Simulation summary

Li2PNO6 (R32, #155), Pt substituting for Li, dopant: Pt, 25% / DFT-PBE / unit-cell parameter a 4.964 Å / c-axis length 16.19 Å / ΔV/V (per-atom volumes) 4.505 %
FeNiB2 (010) (Amm2, #38), 7.1 Å slab / DFT-PBEsol / N(E) within ~0.2 eV of EF 0.589 states/eV per atom / spin polarization near EF -21.72 % / max. atomic spin moment ms 1.940 Bohr magnetons
WNbS3Te (P3m1, #156), Fe substituting for Nb, 1-in-4 replacement / r2SCAN+rVV10 (remark: doubtful: it includes the strain energy of another functional's geometry) / energy of substitution 1.33 eV
ordered Sc0.8In0.2N (C2/m, #12), neutral O in an interstitial position, 30-atom host supercell / DFT-PBEsol / maximum host-atom displacement 0.382 Å
InGaTe2 (R-3m), (11-20) surface, 8.5 Å film / DFT-PBEsol / E_vac − EF 4.62 eV
beta-tin nitride, Se substituting for N (site 2 of 2), 1-in-16 replacement / DFT (LDA) / calculated HOMO-LUMO energy gap ΔEHL 0.000 eV
Ta2Si3C5 (R3m, #160), neutral vacancy on the C sublattice (site 2 of 5), 40-atom supercell, referenced to the pure elements / PET-OMat-S (machine-learned potential) / defect formation energy 0.73 eV
Sn2ZnO3 (P21/m), sheet, 1 layer / r2SCAN+D3(BJ) (remark: doubtful: it relaxed to a cell whose proportions differ from the given one's by over 8%) / ΔHf -1.25 eV atom⁻¹